First-principles data

compound	symmetry	case	theory	remark	result
hexagonal Sc₂Se	P6₃/mmc	Ta dopant on a Sc site (Ta_Sc), 1 in every 16 substituted	DFT-r2SCAN	-	lattice parameter a 3.560 Å; cell length c 12.22 Å; average of the 3 shortest interatomic distances from the doping site 2.721 Å; lattice volume change on a per-atom basis -2.279 %
rhombohedral Ir₃Ti₄	R-3	-	DFT-r2SCAN	-	density of states N(E) averaged over approximately E_F ± 0.4 eV 0.966 states/eV per atom
rhombohedral Sn₆GeSi₃	R3m	neutral antisite Sn on the Si sublattice (Sn_Si) (next to 1 Ge and 3 Si), 30-atom supercell	DFT-r2SCAN	-	average outward displacement of the defect's nearest neighbors 0.180 Å; largest displacement magnitude among host-lattice atoms 0.184 Å
hexagonal Mo₃Mg₂O₈	P6₃mc	Bi dopant on a Mo site (Bi_Mo), 1 in every 6 substituted	r2SCAN+D3(BJ)	doubtful: it includes the strain energy of another functional's geometry	substitutional energy 5.3 eV
orthorhombic VTiO₄	Pmc2₁	(110) surface, slab thickness = 10.4 Å	DFT-r2SCAN	-	net magnetization 0.2 μ_B/atom
orthorhombic SiBi₃O₇	C222₁	-	DFT-PBEsol	-	density of states N(E) averaged over approximately E_F ± 0.4 eV 0.282 states/eV per atom
Pb4Sn3S5Se2	Cm	Ge substituting for Sn (site 1 of 3), 1 in 9	DFT-r2SCAN	-	calculated energy separation between the highest filled and lowest empty states 0.154 eV
hexagonal SnInCu₆	P-6m2	Zn dopant on a Cu site (Zn_Cu) (site 2 of 2), 1 in every 18 substituted	DFT-HSE06	-	density of states N(E) averaged over approximately E_F ± 0.4 eV 0.216 states/eV per atom
rhombohedral Zn₄KP₃	R-3m	(11-20) surface, slab thickness = 8.0 Å	DFT-HSE06	-	mean NN distance 2.472 Å; geometric slab thickness excluding atomic radii 6.915 Å; min. internuclear distance 2.289 Å
CaLa2Ni4Ga2	C2/m	-	r2SCAN+SOC	-	density of states N(E) averaged over approximately E_F ± 0.4 eV 0.611 states/eV per atom
hexagonal Ga₃RhSc₃Si₂	P-62m	(10-10) surface, slab thickness = 17.0 Å	HSE12	doubtful: it includes the strain energy of another functional's geometry	E_surf 1.4 J/m2
trigonal PdZrMg	P31m	neutral antisite Pd on the Mg sublattice (Pd_Mg), 27-atom cell, chemical potentials of the pure elements	DFT-HSE06	doubtful: it includes the strain energy of another functional's geometry	formation enthalpy -1.1 eV
Hf2Nb3TiC6	C2/m	(100) surface, 4.8 Å film	DFT-r2SCAN	-	mean NN distance 2.174 Å; geometric slab thickness excluding atomic radii 3.117 Å; min. internuclear distance 2.137 Å
Ru2Ir2Co5Pt	C2/m	-	DFT-r2SCAN	-	density of states N(E) averaged over approximately E_F ± 0.4 eV 1.081 states/eV per atom; spin polarization near E_F -27.87 %; maximum site-projected spin moment 2.032 Bohr magnetons
trigonal Al₂Cu₃Ti₅	P3m1	neutral vacant Cu site (Va_Cu) (site 3 of 3), 40-atom cell, chemical potentials of the pure elements	SG4	doubtful: it includes the strain energy of another functional's geometry	formation enthalpy 1.4 eV
cubic Al₂Pd	Fm-3m	(110) surface, slab thickness = 6.2 Å	DFT-PBEsol	-	calculated band gap E_g 0.0 eV
Mg2Zn4S5Te	Cm	-	OFR2	doubtful: it includes the strain energy of another functional's geometry	formation energy per atom -1.0 eV per atom
tetragonal W₇Ta	P4/mmm	Nb dopant on a Ta site (Nb_Ta), 1 in every 4 substituted	DFT-HSE06	-	density of states N(E) averaged over approximately E_F ± 0.4 eV 0.293 states/eV per atom
TaNb3AsP3	Cm	N substituting for P (site 5 of 6), 1 in 12	r2SCAN+SOC	-	density of states N(E) averaged over approximately E_F ± 0.4 eV 0.213 states/eV per atom
rhombohedral Al₃In₃PAs₅	R3	-	DFT-HSE06	-	calculated largest gap near E_F 1.603 eV; calculated energy separation between the highest filled and lowest empty states 1.603 eV
orthorhombic GaPdEr	Pnma	-	WC	-	density of states N(E) averaged over approximately E_F ± 0.4 eV 3.486 states/eV per atom; spin polarization near E_F -85.31 %; maximum site-projected spin moment 2.472 Bohr magnetons
MgVGaO4	Imma	Ni substituting for V, 1 in 4	DFT-r2SCAN	doubtful: the cells may differ in a second way, such as a distortion that only some of them made, so their differences needn't come from the stated change	density of states N(E) averaged over approximately E_F ± 0.4 eV 0.143 states/eV per atom
rhombohedral RbCsO	R3m	-	DFT (LDA)	doubtful: it includes the strain energy of another functional's geometry	formation energy per atom -1.2 eV per atom
Na2Tl6TeBr7	Cm	middle pair	DFT (LDA)	-	calculated largest gap near E_F 0.689 eV; calculated energy separation between the highest filled and lowest empty states 0.686 eV